{"formula": "hexagonal Bi2In6Ni(10-10) surface", "sg": "P-62m, no. 189", "case": "13.8 Å thick film", "xc": "HSE06", "computed electronic band gap [eV]": 0.0}
{"formula": "monoclinic Br2Cl4Cs2Hf(010) surface", "sg": "C2/m, no. 12", "case": "14.7 Å thick film", "xc": "HSE06", "computed electronic band gap [eV]": 4.9}
{"formula": "tetragonal cadmium tin arsenide", "sg": "P-4m2, no. 115", "xc": "MS-PBEl", "computed electronic band gap [eV]": 0.0, "experiment": "CdSnAs2 (chalcopyrite, I-42d): band gap = 0.26 eV (0 K)"}
{"formula": "monoclinic GeO4Ti(110) surface", "sg": "C2/m, no. 12", "case": "10.5 Å thick film", "xc": "GGA-PBEsol", "computed electronic band gap [eV]": 2.7}
{"formula": "beta-tridymite silica", "xc": "HSE12s", "computed electronic band gap [eV]": 7.5, "experiment": "SiO2 (phase not stated): band gap = 9.0 eV (indirect)"}
{"formula": "tetragonal CrPd4(001) surface", "sg": "I4/m, no. 87", "case": "7.7 Å thick film", "xc": "r2SCAN+rVV10", "remark": "not the ground state", "computed electronic band gap [eV]": 0.0}
{"formula": "trigonal C2Hf3NbSi2(11-20) surface", "sg": "P3m1, no. 156", "case": "6.4 Å thick film", "xc": "r²SCAN", "computed electronic band gap [eV]": 0.0}
{"formula": "orthorhombic TlCO2H", "sg": "Pnna, no. 52", "xc": "HSE06", "computed electronic band gap [eV]": 4.7}
{"formula": "AlSb", "sg": "P42/mnm", "case": "(100) surface, 11.2 Å film", "xc": "HISS+SOC", "computed electronic band gap [eV]": 0.7, "experiment": "bulk AlSb (zincblende, F-43m): band gap = 1.58 eV (300 K)"}
{"formula": "orthorhombic CuIr2La2(100) surface", "sg": "Immm, no. 71", "case": "4.3 Å thick film", "xc": "BEEF-vdW", "computed electronic band gap [eV]": 0.0}
{"formula": "La2Sc", "case": "(110) film, about 10 Å thick, with Ag for the outermost La", "xc": "HISS", "computed electronic band gap [eV]": 0.0}
{"formula": "rutile-type PdF2", "sg": "P42/mnm", "case": "(001) surface, 6.9 Å film", "xc": "GGA-PBEsol", "computed electronic band gap [eV]": 0.0}
{"formula": "tetragonal MoN2W2Zr(110) surface", "sg": "P4mm, no. 99", "case": "8.5 Å thick film", "xc": "r2SCAN+rVV10", "computed electronic band gap [eV]": 0.0}
{"formula": "NaPSe3", "sg": "C2/m", "case": "(010) surface, 7.7 Å film", "xc": "HSEsol", "computed electronic band gap [eV]": 2.0}
{"formula": "CoPt2Ni4", "sg": "C2/m", "case": "(100) surface, 8.4 Å film", "xc": "HISS", "computed electronic band gap [eV]": 0.0}
{"formula": "trigonal S2SeSr3", "sg": "P-3m1, no. 164", "xc": "DD-PBE0", "computed electronic band gap [eV]": 3.6}